Relaxed structures from a DFT study of CH2 adsorbed on Ir(111) precovered with 2.5 Me-amd per nm²

They can include metastable forms and reference structures, such as a clean host or a free molecule. Learned potentials proposed many of the starting structures, and made any amorphous part.

A slab (C17H38Ir150N8), relaxed in rev-vdW-DF2 with the first 100 atoms held:
213
Lattice="13.643 0 0 -6.8215 11.8152 0 0 0 30" pbc="T T F"
Ir 1.364 0.788 6
Ir 4.093 0.788 6
Ir 6.821 0.788 6
Ir 9.55 0.788 6
Ir 12.279 0.788 6
Ir 0 3.151 6
Ir 2.729 3.151 6
Ir 5.457 3.151 6
Ir 8.186 3.151 6
Ir 10.914 3.151 6
Ir -1.364 5.514 6
Ir 1.364 5.514 6
Ir 4.093 5.514 6
Ir 6.822 5.514 6
Ir 9.55 5.514 6
Ir -2.729 7.877 6
Ir 0 7.877 6
Ir 2.729 7.877 6
Ir 5.457 7.877 6
Ir 8.186 7.877 6
Ir -4.093 10.24 6
Ir -1.364 10.24 6
Ir 1.364 10.24 6
Ir 4.093 10.24 6
Ir 6.822 10.24 6
Ir 0 0 8.228
Ir 2.729 0 8.228
Ir 5.457 0 8.228
Ir 8.186 0 8.228
Ir 10.914 0 8.228
Ir -1.364 2.363 8.228
Ir 1.364 2.363 8.228
Ir 4.093 2.363 8.228
Ir 6.822 2.363 8.228
Ir 9.55 2.363 8.228
Ir -2.729 4.726 8.228
Ir 0 4.726 8.228
Ir 2.729 4.726 8.228
Ir 5.457 4.726 8.228
Ir 8.186 4.726 8.228
Ir -4.093 7.089 8.228
Ir -1.364 7.089 8.228
Ir 1.364 7.089 8.228
Ir 4.093 7.089 8.228
Ir 6.821 7.089 8.228
Ir -5.457 9.452 8.228
Ir -2.729 9.452 8.228
Ir 0 9.452 8.228
Ir 2.729 9.452 8.228
Ir 5.457 9.452 8.228
Ir 0 1.575 10.456
Ir 2.729 1.575 10.456
Ir 5.457 1.575 10.456
Ir 8.186 1.575 10.456
Ir 10.914 1.575 10.456
Ir -1.364 3.938 10.456
Ir 1.364 3.938 10.456
Ir 4.093 3.938 10.456
Ir 6.822 3.938 10.456
Ir 9.55 3.938 10.456
Ir -2.729 6.301 10.456
Ir 0 6.301 10.456
Ir 2.729 6.301 10.456
Ir 5.457 6.301 10.456
Ir 8.186 6.301 10.456
Ir -4.093 8.665 10.456
Ir -1.364 8.665 10.456
Ir 1.364 8.665 10.456
Ir 4.093 8.665 10.456
Ir 6.821 8.665 10.456
Ir -5.457 11.027 10.456
Ir -2.729 11.027 10.456
Ir 0 11.027 10.456
Ir 2.729 11.027 10.456
Ir 5.457 11.027 10.456
Ir 1.364 0.788 12.684
Ir 4.093 0.788 12.684
Ir 6.821 0.788 12.684
Ir 9.55 0.788 12.684
Ir 12.279 0.788 12.684
Ir 0 3.151 12.684
Ir 2.729 3.151 12.684
Ir 5.457 3.151 12.684
Ir 8.186 3.151 12.684
Ir 10.914 3.151 12.684
Ir -1.364 5.514 12.684
Ir 1.364 5.514 12.684
Ir 4.093 5.514 12.684
Ir 6.822 5.514 12.684
Ir 9.55 5.514 12.684
Ir -2.729 7.877 12.684
Ir 0 7.877 12.684
Ir 2.729 7.877 12.684
Ir 5.457 7.877 12.684
Ir 8.186 7.877 12.684
Ir -4.093 10.24 12.684
Ir -1.364 10.24 12.684
Ir 1.364 10.24 12.684
Ir 4.093 10.24 12.684
Ir 6.822 10.24 12.684
Ir 5.46 -0.001 14.903
Ir 10.915 -0.001 14.913
Ir 1.366 2.378 14.915
Ir 4.093 2.363 14.88
Ir 6.831 2.381 14.911
Ir 9.564 2.351 14.915
Ir 12.267 2.352 14.908
Ir -2.724 4.737 14.892
Ir 0.021 4.728 14.929
Ir 2.725 4.728 14.907
Ir 5.478 4.72 14.913
Ir 8.191 4.726 14.907
Ir -1.364 7.083 14.894
Ir 1.377 7.075 14.917
Ir 4.078 7.073 14.916
Ir 6.839 7.078 14.919
Ir 9.546 7.077 14.922
Ir -5.456 9.448 14.885
Ir 2.727 9.445 14.882
Ir -2.727 9.466 14.912
Ir -0.001 9.466 14.909
Ir 5.455 9.461 14.908
Ir -4.077 11.808 14.916
Ir 1.348 11.807 14.913
Ir 6.808 11.803 14.91
Ir 0.032 1.567 17.049
Ir 5.452 1.601 17.048
Ir -1.377 3.894 17.039
Ir -1.375 8.677 17.043
Ir 2.739 1.583 17.065
Ir 8.188 1.576 17.06
Ir 4.11 3.917 17.053
Ir 9.573 3.924 17.053
Ir 5.439 6.321 17.056
Ir -4.098 8.671 17.058
Ir 1.361 8.665 17.059
Ir 4.083 8.669 17.056
Ir 6.822 8.665 17.057
Ir -5.459 11.015 17.061
Ir 2.704 10.999 17.052
Ir 10.919 1.558 17.194
Ir 1.369 3.932 17.196
Ir 6.817 3.95 17.195
Ir -2.709 6.282 17.188
Ir -0.051 6.33 17.159
Ir 2.708 6.3 17.186
Ir 8.186 6.303 17.191
Ir -2.732 11.031 17.205
Ir -0.004 11.025 17.197
Ir 5.459 11.028 17.206
C -1.362 6.268 18.776
N 1.481 4.091 19.245
N 2.685 6.099 19.24
N 8.098 6.133 19.248
N 11.029 1.42 19.255
N 6.927 4.103 19.25
N -2.518 11.05 19.259
N -0.175 11.036 19.252
N 5.346 11.188 19.263
H 5.547 2.543 19.433
H 0.052 2.583 19.442
H 9.717 3.039 19.415
H -1.316 5.352 19.391
H -1.373 7.17 19.414
H 3.368 8.061 19.444
H 8.794 8.093 19.426
H 6.032 9.22 19.431
H 1.867 10.617 19.414
H -4.571 10.724 19.436
C 11.666 0.437 19.901
C 2.19 5.033 19.878
C 7.599 5.07 19.889
C -1.344 11.135 19.895
C 10.442 2.5 20.046
C 0.845 3.049 20.046
C 3.354 7.129 20.029
C 8.724 7.186 20.045
C 1.053 11.007 20.044
C 6.305 3.05 20.05
C 5.913 10.108 20.07
C -3.736 11.069 20.064
H 4.409 6.86 20.238
H 1.557 2.247 20.319
H -3.888 6.914 20.341
H 8.176 0.206 20.373
H 2.833 0.278 20.402
H 7.042 2.284 20.361
H 11.2 3.236 20.377
H 6.913 10.367 20.466
H 9.903 2.115 20.929
H 5.798 3.454 20.944
H 8.13 7.429 20.943
H 5.252 9.836 20.911
H 0.96 10.346 20.923
H -3.664 10.401 20.94
H 0.385 3.459 20.963
H 2.828 7.331 20.977
C 11.848 0.541 21.402
C 2.466 4.87 21.358
C 7.819 4.951 21.383
C -1.344 11.365 21.393
H 2.486 3.811 21.635
H 3.438 5.304 21.619
H 12.768 0.041 21.721
H 6.392 0.058 21.714
H 4.625 0.171 21.69
H 11.909 1.588 21.718
H 7.825 3.902 21.697
H 8.781 5.393 21.667
H 11.008 0.075 21.945
H -1.414 10.414 21.948
H 1.699 5.367 21.976
H 7.031 5.47 21.955

A slab (C17H38Ir150N8), relaxed in rev-vdW-DF2 with the first 100 atoms held:
213
Lattice="13.643 0 0 -6.8215 11.8152 0 0 0 30" pbc="T T F"
Ir 1.364 0.788 6
Ir 4.093 0.788 6
Ir 6.821 0.788 6
Ir 9.55 0.788 6
Ir 12.279 0.788 6
Ir 0 3.151 6
Ir 2.729 3.151 6
Ir 5.457 3.151 6
Ir 8.186 3.151 6
Ir 10.914 3.151 6
Ir -1.364 5.514 6
Ir 1.364 5.514 6
Ir 4.093 5.514 6
Ir 6.822 5.514 6
Ir 9.55 5.514 6
Ir -2.729 7.877 6
Ir 0 7.877 6
Ir 2.729 7.877 6
Ir 5.457 7.877 6
Ir 8.186 7.877 6
Ir -4.093 10.24 6
Ir -1.364 10.24 6
Ir 1.364 10.24 6
Ir 4.093 10.24 6
Ir 6.822 10.24 6
Ir 0 0 8.228
Ir 2.729 0 8.228
Ir 5.457 0 8.228
Ir 8.186 0 8.228
Ir 10.914 0 8.228
Ir -1.364 2.363 8.228
Ir 1.364 2.363 8.228
Ir 4.093 2.363 8.228
Ir 6.822 2.363 8.228
Ir 9.55 2.363 8.228
Ir -2.729 4.726 8.228
Ir 0 4.726 8.228
Ir 2.729 4.726 8.228
Ir 5.457 4.726 8.228
Ir 8.186 4.726 8.228
Ir -4.093 7.089 8.228
Ir -1.364 7.089 8.228
Ir 1.364 7.089 8.228
Ir 4.093 7.089 8.228
Ir 6.821 7.089 8.228
Ir -5.457 9.452 8.228
Ir -2.729 9.452 8.228
Ir 0 9.452 8.228
Ir 2.729 9.452 8.228
Ir 5.457 9.452 8.228
Ir 0 1.575 10.456
Ir 2.729 1.575 10.456
Ir 5.457 1.575 10.456
Ir 8.186 1.575 10.456
Ir 10.914 1.575 10.456
Ir -1.364 3.938 10.456
Ir 1.364 3.938 10.456
Ir 4.093 3.938 10.456
Ir 6.822 3.938 10.456
Ir 9.55 3.938 10.456
Ir -2.729 6.301 10.456
Ir 0 6.301 10.456
Ir 2.729 6.301 10.456
Ir 5.457 6.301 10.456
Ir 8.186 6.301 10.456
Ir -4.093 8.665 10.456
Ir -1.364 8.665 10.456
Ir 1.364 8.665 10.456
Ir 4.093 8.665 10.456
Ir 6.821 8.665 10.456
Ir -5.457 11.027 10.456
Ir -2.729 11.027 10.456
Ir 0 11.027 10.456
Ir 2.729 11.027 10.456
Ir 5.457 11.027 10.456
Ir 1.364 0.788 12.684
Ir 4.093 0.788 12.684
Ir 6.821 0.788 12.684
Ir 9.55 0.788 12.684
Ir 12.279 0.788 12.684
Ir 0 3.151 12.684
Ir 2.729 3.151 12.684
Ir 5.457 3.151 12.684
Ir 8.186 3.151 12.684
Ir 10.914 3.151 12.684
Ir -1.364 5.514 12.684
Ir 1.364 5.514 12.684
Ir 4.093 5.514 12.684
Ir 6.822 5.514 12.684
Ir 9.55 5.514 12.684
Ir -2.729 7.877 12.684
Ir 0 7.877 12.684
Ir 2.729 7.877 12.684
Ir 5.457 7.877 12.684
Ir 8.186 7.877 12.684
Ir -4.093 10.24 12.684
Ir -1.364 10.24 12.684
Ir 1.364 10.24 12.684
Ir 4.093 10.24 12.684
Ir 6.822 10.24 12.684
Ir 2.725 0.024 14.919
Ir 5.456 0 14.878
Ir 12.263 2.35 14.906
Ir 1.363 2.366 14.906
Ir 4.075 2.363 14.916
Ir 6.82 2.391 14.916
Ir 9.557 2.352 14.91
Ir 0.018 4.717 14.908
Ir 2.712 4.734 14.948
Ir 5.47 4.717 14.904
Ir 8.179 4.728 14.909
Ir 10.911 4.728 14.874
Ir -1.363 7.09 14.881
Ir 1.37 7.084 14.926
Ir 4.089 7.07 14.913
Ir 6.833 7.083 14.915
Ir 9.532 7.08 14.918
Ir 0.019 9.438 14.919
Ir -5.454 9.452 14.87
Ir -2.731 9.453 14.881
Ir 5.468 9.47 14.922
Ir 1.368 11.81 14.885
Ir 4.094 11.811 14.918
Ir 6.809 11.805 14.913
Ir 2.736 9.429 14.953
Ir -0.002 1.576 17.036
Ir -1.389 3.949 17.05
Ir 9.58 3.934 17.041
Ir 4.114 3.953 17.047
Ir 5.463 1.551 17.057
Ir 8.165 1.56 17.065
Ir -2.712 6.296 17.068
Ir -0.058 6.302 17.058
Ir 5.441 6.321 17.119
Ir -4.094 8.688 17.057
Ir -1.401 8.656 17.068
Ir 4.069 8.724 17.103
Ir 6.843 8.672 17.135
Ir -5.45 11.004 17.059
Ir -2.718 11.013 17.064
Ir -0.021 11.049 17.064
Ir 2.675 11.039 17.064
Ir 2.731 1.577 17.19
Ir 10.902 1.583 17.19
Ir 1.348 3.922 17.191
Ir 6.81 3.947 17.182
Ir 2.701 6.31 17.196
Ir 8.219 6.279 17.199
Ir 1.348 8.658 17.194
Ir 5.48 11.082 17.213
C 5.615 7.796 18.519
H 4.628 8.406 18.853
N 10.915 1.429 19.243
N 2.6 1.738 19.25
N 1.223 3.63 19.232
N 6.895 4.115 19.244
N 8.179 6.073 19.252
N 2.723 6.513 19.254
N 1.453 8.481 19.253
N 5.447 11.334 19.274
H 5.346 2.731 19.428
H 10.031 3.313 19.423
H 3.645 4.648 19.435
H 4.189 0.406 19.506
H 0.263 5.474 19.472
H 6.022 7.543 19.514
H 8.958 7.999 19.475
H -0.035 9.932 19.466
H 7.136 10.126 19.506
C 11.497 0.421 19.896
C 1.759 2.577 19.864
C 7.63 5.03 19.886
C 2.197 7.569 19.888
C 10.117 2.382 20.007
C 6.172 3.123 20.038
H -0.703 4.09 20.017
C 0.325 4.503 19.984
C 3.505 5.558 20.036
C 8.929 7.052 20.036
C 0.8 9.52 20.049
C 3.294 0.734 20.054
C 6.322 10.526 20.123
H 9.089 2.003 20.173
H -3.664 6.736 20.183
H -4.152 11.65 20.216
H 6.812 2.261 20.306
H 4.514 5.946 20.275
H 1.49 10.358 20.271
H 5.794 9.664 20.574
H 6.765 11.129 20.934
H 3.618 1.139 21.028
H 10.581 2.63 20.976
H 5.741 3.56 20.955
H 0.682 4.678 21.013
H 2.993 5.277 20.973
H 8.461 7.248 21.015
H 0.39 9.118 20.989
C 1.366 2.314 21.303
C 11.25 0.276 21.385
H 0.303 2.543 21.449
C 7.883 4.865 21.372
C 2.484 7.753 21.365
H 10.209 0.529 21.622
H 1.524 1.264 21.568
H 8.904 5.18 21.621
H 3.475 7.361 21.619
H 2.462 8.813 21.638
H 7.77 3.82 21.677
H 4.607 11.062 21.713
H 11.898 0.938 21.984
H 1.941 2.933 22.012
H 7.19 5.471 21.98
H 1.745 7.227 21.994

A slab (C17H38Ir150N8), relaxed in rev-vdW-DF2 with the first 100 atoms held:
213
Lattice="13.643 0 0 -6.8215 11.8152 0 0 0 30" pbc="T T F"
Ir 1.364 0.788 6
Ir 4.093 0.788 6
Ir 6.821 0.788 6
Ir 9.55 0.788 6
Ir 12.279 0.788 6
Ir 0 3.151 6
Ir 2.729 3.151 6
Ir 5.457 3.151 6
Ir 8.186 3.151 6
Ir 10.914 3.151 6
Ir -1.364 5.514 6
Ir 1.364 5.514 6
Ir 4.093 5.514 6
Ir 6.822 5.514 6
Ir 9.55 5.514 6
Ir -2.729 7.877 6
Ir 0 7.877 6
Ir 2.729 7.877 6
Ir 5.457 7.877 6
Ir 8.186 7.877 6
Ir -4.093 10.24 6
Ir -1.364 10.24 6
Ir 1.364 10.24 6
Ir 4.093 10.24 6
Ir 6.822 10.24 6
Ir 0 0 8.228
Ir 2.729 0 8.228
Ir 5.457 0 8.228
Ir 8.186 0 8.228
Ir 10.914 0 8.228
Ir -1.364 2.363 8.228
Ir 1.364 2.363 8.228
Ir 4.093 2.363 8.228
Ir 6.822 2.363 8.228
Ir 9.55 2.363 8.228
Ir -2.729 4.726 8.228
Ir 0 4.726 8.228
Ir 2.729 4.726 8.228
Ir 5.457 4.726 8.228
Ir 8.186 4.726 8.228
Ir -4.093 7.089 8.228
Ir -1.364 7.089 8.228
Ir 1.364 7.089 8.228
Ir 4.093 7.089 8.228
Ir 6.821 7.089 8.228
Ir -5.457 9.452 8.228
Ir -2.729 9.452 8.228
Ir 0 9.452 8.228
Ir 2.729 9.452 8.228
Ir 5.457 9.452 8.228
Ir 0 1.575 10.456
Ir 2.729 1.575 10.456
Ir 5.457 1.575 10.456
Ir 8.186 1.575 10.456
Ir 10.914 1.575 10.456
Ir -1.364 3.938 10.456
Ir 1.364 3.938 10.456
Ir 4.093 3.938 10.456
Ir 6.822 3.938 10.456
Ir 9.55 3.938 10.456
Ir -2.729 6.301 10.456
Ir 0 6.301 10.456
Ir 2.729 6.301 10.456
Ir 5.457 6.301 10.456
Ir 8.186 6.301 10.456
Ir -4.093 8.665 10.456
Ir -1.364 8.665 10.456
Ir 1.364 8.665 10.456
Ir 4.093 8.665 10.456
Ir 6.821 8.665 10.456
Ir -5.457 11.027 10.456
Ir -2.729 11.027 10.456
Ir 0 11.027 10.456
Ir 2.729 11.027 10.456
Ir 5.457 11.027 10.456
Ir 1.364 0.788 12.684
Ir 4.093 0.788 12.684
Ir 6.821 0.788 12.684
Ir 9.55 0.788 12.684
Ir 12.279 0.788 12.684
Ir 0 3.151 12.684
Ir 2.729 3.151 12.684
Ir 5.457 3.151 12.684
Ir 8.186 3.151 12.684
Ir 10.914 3.151 12.684
Ir -1.364 5.514 12.684
Ir 1.364 5.514 12.684
Ir 4.093 5.514 12.684
Ir 6.822 5.514 12.684
Ir 9.55 5.514 12.684
Ir -2.729 7.877 12.684
Ir 0 7.877 12.684
Ir 2.729 7.877 12.684
Ir 5.457 7.877 12.684
Ir 8.186 7.877 12.684
Ir -4.093 10.24 12.684
Ir -1.364 10.24 12.684
Ir 1.364 10.24 12.684
Ir 4.093 10.24 12.684
Ir 6.822 10.24 12.684
Ir 5.458 0 14.905
Ir 4.105 2.349 14.915
Ir 6.813 2.348 14.911
Ir -1.363 2.367 14.88
Ir 1.371 2.378 14.916
Ir 9.547 2.377 14.913
Ir 0.017 4.732 14.928
Ir 2.721 4.724 14.907
Ir 5.459 4.724 14.88
Ir 8.195 4.724 14.908
Ir 10.897 4.733 14.929
Ir -1.363 7.077 14.895
Ir 1.377 7.077 14.919
Ir 4.079 7.074 14.918
Ir 6.838 7.077 14.918
Ir 9.536 7.077 14.912
Ir -2.729 9.445 14.877
Ir 2.73 9.447 14.886
Ir -5.458 9.464 14.916
Ir 0.003 9.465 14.91
Ir 5.46 9.461 14.909
Ir -6.819 11.809 14.905
Ir -4.111 11.807 14.912
Ir 1.349 11.807 14.912
Ir 4.11 11.804 14.911
Ir -1.369 3.876 17.04
Ir 4.117 3.932 17.049
Ir -2.753 11.01 17.048
Ir -0.003 1.587 17.05
Ir 2.728 1.57 17.064
Ir 8.215 1.578 17.058
Ir 10.921 1.564 17.057
Ir 6.794 3.931 17.051
Ir 5.459 6.283 17.068
Ir 6.803 8.632 17.051
Ir -4.073 8.664 17.057
Ir -1.378 8.714 17.052
Ir 1.367 8.669 17.055
Ir 4.09 8.664 17.061
Ir 2.724 11.018 17.058
Ir 5.462 1.575 17.193
Ir 1.361 3.937 17.196
Ir 9.552 3.935 17.199
Ir -2.685 6.338 17.168
Ir -0.043 6.333 17.159
Ir 2.712 6.296 17.192
Ir 8.199 6.298 17.18
Ir -5.465 11.014 17.195
Ir 0.007 11.04 17.204
Ir 5.455 11.014 17.204
C -1.359 6.221 18.768
N 9.378 4.067 19.246
N 2.652 6.106 19.249
N 8.289 6.138 19.236
N 5.581 1.428 19.251
N 1.468 4.083 19.251
H -1.363 5.277 19.346
N -5.64 11.016 19.253
N 5.659 11.018 19.261
N -0.143 11.175 19.255
H 0.103 2.508 19.416
H 5.028 3.437 19.426
H -1.363 7.095 19.442
H 3.406 8.046 19.416
H 7.776 8.155 19.421
H 1.1 9.504 19.433
H -3.594 10.62 19.418
H 3.6 10.699 19.427
H 10.692 2.461 19.466
C 6.044 0.349 19.893
C 8.723 5.048 19.877
C 2.132 5.053 19.89
C 6.833 11.098 19.899
C 5.042 2.529 20.047
C 9.891 2.953 20.039
C 3.273 7.157 20.05
C 7.75 7.239 20.03
C -4.413 11.004 20.045
C 0.822 3.046 20.053
C 0.386 10.069 20.051
C 4.441 10.995 20.071
H 9.109 2.19 20.223
H 6.693 7.064 20.31
H 2.696 0.208 20.369
H 1.551 2.299 20.423
H 3.998 2.333 20.363
H 4.28 6.862 20.405
H -0.412 9.362 20.352
H 11.021 0.178 20.483
H 5.659 2.737 20.938
H 0.268 3.47 20.909
H 2.649 7.441 20.915
H 8.348 7.42 20.94
H -4.495 10.349 20.93
H 4.512 10.269 20.899
H 0.918 10.425 20.95
H 10.314 3.29 21
C 5.83 0.23 21.389
C 8.433 4.902 21.356
C 2.317 4.954 21.39
C 6.835 11.296 21.401
H 8.269 3.849 21.613
H 7.531 5.458 21.633
H 0.906 0.028 21.724
H 12.779 0.052 21.721
H 4.958 0.808 21.711
H 2.294 3.912 21.725
H 3.279 5.383 21.692
H -1.159 11 21.672
H 1.523 5.498 21.93
H 6.82 10.332 21.937
H 6.705 0.592 21.956
H 9.265 5.275 21.978

A slab (C17H38Ir150N8), relaxed in rev-vdW-DF2 with the first 100 atoms held:
213
Lattice="13.643 0 0 -6.8215 11.8152 0 0 0 30" pbc="T T F"
Ir 1.364 0.788 6
Ir 4.093 0.788 6
Ir 6.821 0.788 6
Ir 9.55 0.788 6
Ir 12.279 0.788 6
Ir 0 3.151 6
Ir 2.729 3.151 6
Ir 5.457 3.151 6
Ir 8.186 3.151 6
Ir 10.914 3.151 6
Ir -1.364 5.514 6
Ir 1.364 5.514 6
Ir 4.093 5.514 6
Ir 6.822 5.514 6
Ir 9.55 5.514 6
Ir -2.729 7.877 6
Ir 0 7.877 6
Ir 2.729 7.877 6
Ir 5.457 7.877 6
Ir 8.186 7.877 6
Ir -4.093 10.24 6
Ir -1.364 10.24 6
Ir 1.364 10.24 6
Ir 4.093 10.24 6
Ir 6.822 10.24 6
Ir 0 0 8.228
Ir 2.729 0 8.228
Ir 5.457 0 8.228
Ir 8.186 0 8.228
Ir 10.914 0 8.228
Ir -1.364 2.363 8.228
Ir 1.364 2.363 8.228
Ir 4.093 2.363 8.228
Ir 6.822 2.363 8.228
Ir 9.55 2.363 8.228
Ir -2.729 4.726 8.228
Ir 0 4.726 8.228
Ir 2.729 4.726 8.228
Ir 5.457 4.726 8.228
Ir 8.186 4.726 8.228
Ir -4.093 7.089 8.228
Ir -1.364 7.089 8.228
Ir 1.364 7.089 8.228
Ir 4.093 7.089 8.228
Ir 6.821 7.089 8.228
Ir -5.457 9.452 8.228
Ir -2.729 9.452 8.228
Ir 0 9.452 8.228
Ir 2.729 9.452 8.228
Ir 5.457 9.452 8.228
Ir 0 1.575 10.456
Ir 2.729 1.575 10.456
Ir 5.457 1.575 10.456
Ir 8.186 1.575 10.456
Ir 10.914 1.575 10.456
Ir -1.364 3.938 10.456
Ir 1.364 3.938 10.456
Ir 4.093 3.938 10.456
Ir 6.822 3.938 10.456
Ir 9.55 3.938 10.456
Ir -2.729 6.301 10.456
Ir 0 6.301 10.456
Ir 2.729 6.301 10.456
Ir 5.457 6.301 10.456
Ir 8.186 6.301 10.456
Ir -4.093 8.665 10.456
Ir -1.364 8.665 10.456
Ir 1.364 8.665 10.456
Ir 4.093 8.665 10.456
Ir 6.821 8.665 10.456
Ir -5.457 11.027 10.456
Ir -2.729 11.027 10.456
Ir 0 11.027 10.456
Ir 2.729 11.027 10.456
Ir 5.457 11.027 10.456
Ir 1.364 0.788 12.684
Ir 4.093 0.788 12.684
Ir 6.821 0.788 12.684
Ir 9.55 0.788 12.684
Ir 12.279 0.788 12.684
Ir 0 3.151 12.684
Ir 2.729 3.151 12.684
Ir 5.457 3.151 12.684
Ir 8.186 3.151 12.684
Ir 10.914 3.151 12.684
Ir -1.364 5.514 12.684
Ir 1.364 5.514 12.684
Ir 4.093 5.514 12.684
Ir 6.822 5.514 12.684
Ir 9.55 5.514 12.684
Ir -2.729 7.877 12.684
Ir 0 7.877 12.684
Ir 2.729 7.877 12.684
Ir 5.457 7.877 12.684
Ir 8.186 7.877 12.684
Ir -4.093 10.24 12.684
Ir -1.364 10.24 12.684
Ir 1.364 10.24 12.684
Ir 4.093 10.24 12.684
Ir 6.822 10.24 12.684
Ir 2.731 0.001 14.915
Ir 1.386 2.346 14.921
Ir -1.359 2.366 14.879
Ir 6.811 2.353 14.904
Ir 9.551 2.381 14.905
Ir -0.001 4.738 14.891
Ir 2.729 4.72 14.879
Ir 5.458 4.722 14.878
Ir 8.197 4.725 14.908
Ir 10.902 4.734 14.931
Ir -1.366 7.084 14.897
Ir 1.359 7.092 14.883
Ir 4.092 7.106 14.924
Ir 6.834 7.072 14.918
Ir 9.54 7.075 14.912
Ir 2.746 9.444 14.918
Ir 5.455 9.442 14.905
Ir 8.19 9.443 14.877
Ir -2.727 9.465 14.911
Ir 0.004 9.474 14.908
Ir 1.351 11.807 14.904
Ir 4.108 11.8 14.906
Ir 6.808 11.799 14.91
Ir 4.095 2.335 14.958
Ir -1.38 11.807 14.963
Ir 8.229 1.594 17.042
Ir -1.341 3.879 17.041
Ir 6.799 3.948 17.045
Ir -1.35 8.697 17.045
Ir 6.845 8.651 17.049
Ir -0.009 1.573 17.056
Ir 10.926 1.567 17.052
Ir 1.359 3.951 17.066
Ir 4.086 3.972 17.064
Ir 2.699 6.279 17.062
Ir 5.449 6.279 17.069
Ir 1.35 8.644 17.05
Ir -4.103 8.656 17.052
Ir -5.492 10.986 17.05
Ir 2.715 11.045 17.05
Ir 2.711 1.575 17.192
Ir 5.512 1.602 17.189
Ir 9.563 3.941 17.196
Ir -2.667 6.338 17.158
Ir 0.003 6.294 17.218
Ir 8.203 6.291 17.184
Ir 4.08 8.656 17.191
Ir -2.788 11.011 17.196
Ir 0.023 11.045 17.189
Ir 5.439 11.012 17.2
C -1.37 6.218 18.779
N 2.708 1.371 19.249
N 5.84 1.543 19.237
N 9.45 4.091 19.249
N 8.281 6.12 19.243
N 4.173 8.798 19.247
N -3.062 11.093 19.24
N 0.067 11.264 19.238
N 5.365 10.812 19.25
H 10.829 2.532 19.413
H -1.402 5.279 19.361
H 2.72 7.306 19.443
H 7.535 8.066 19.416
H -1.881 9.386 19.447
H 12.898 0.947 19.45
H 4.687 3.273 19.455
H 2.164 3.38 19.453
H -1.352 7.09 19.454
H 0.681 9.281 19.478
C 3.114 0.261 19.878
C 6.529 0.579 19.859
C 8.795 5.067 19.887
C 4.867 9.745 19.887
C 12.853 0.023 20.046
C 2.113 2.449 20.038
C 5.475 2.735 19.999
C 10.094 3.049 20.047
C 7.636 7.162 20.037
C 3.532 7.749 20.038
C -2.667 9.915 20.006
C 0.765 10.24 20.012
H 6.33 3.434 20.095
H -3.511 9.207 20.124
H 1.845 10.466 20.103
H 1.045 2.263 20.253
H 4.236 6.93 20.28
H 6.617 6.861 20.348
H -6.571 11.55 20.282
H 9.37 2.285 20.389
H 10.63 3.466 20.916
H 8.227 7.428 20.931
H 12.31 0.243 20.981
H 5.089 2.485 21.002
H 2.652 2.618 20.984
H 3.093 8.145 20.969
H 0.329 10.111 21.017
H -2.264 10.175 20.999
C 6.958 0.774 21.3
C 2.816 0.088 21.354
C 8.612 4.973 21.389
C 5.124 9.599 21.373
H 7.955 0.344 21.46
H 7.006 1.834 21.564
H 6.113 9.998 21.632
H -4.301 10.867 21.565
H 2.002 0.741 21.681
H 8.662 3.936 21.732
H 7.638 5.38 21.687
H 5.098 8.547 21.675
H 9.39 5.543 21.924
H 3.699 0.312 21.976
H 6.27 0.281 22.007
H 4.377 10.142 21.977
